[PBE+D3(BJ)] ordered Ge₀.₇₅Si₀.₂₅ (P6₃mc, #186), (101̄0) slab, 13.6 Å film, hydrogen-capped: ionization potential = 4.32 eV